First-principles data

crystal	case	method	remark	segregation energy from the same defect in bulk MoSi2 (negative if bound) [eV]
diffusion of the pair of substitutional P and a vacancy on Si sites along the coincidence interface of tetragonal MoSi2(110) with Ti-terminated TiN(111)	matched at 4:9 surface cells, rotated by 0.1°, TiN strained by 0.9% and 0.6%	r²SCAN	this method missed its lab check; an idealized interface	-1.45
diffusion of the Si vacancy along the coincidence interface of tetragonal MoSi2(110) with two sheets of graphene	graphene strained by 2.1% and 1.8% to fit a 4:13 surface-cell match at 13.9° rotation	rev-vdW-DF2	the same calculation in r2SCAN missed its lab check; an idealized interface	-1.00
diffusion of the interstitial N along the coincidence interface of tetragonal MoSi2(110) with N-terminated WC-type TaN(0001)	4:9 lattice match, 0.1° rotation, strains of 2.8% and 2.5% in TaN	RPBE	the same calculation in r2SCAN missed its lab check; an idealized interface; some host atoms leave their sites in the lowest form	-3.30
diffusion of the interstitial N along the coincidence interface of tetragonal MoSi2(110) with Si-terminated 3C-SiC(111)	4:9 lattice match, 0.1° rotation, strains of -2% and -2.3% in SiC	r²SCAN	this method missed its lab check; an idealized interface	-4.96